Ir(111) surface with a 1/4 ML (2×2) oxygen overlayer in fcc hollow sites, surface O atom (bonded to 3 Ir, and to Mo of the adsorbate; 0.1 Å below the adsorbate-free surface's top heavy atom) beside intact adsorbed MoOCl4, adsorption density 0.98 nm⁻² | r2SCAN+rVV10 (remark: at best metastable, as a reacted form is lower) | d_min(O–Ir): 2.03 Å | max. O-Ir bond distance: 2.07 Å | O–Mo(ads) bond length: 2.05 Å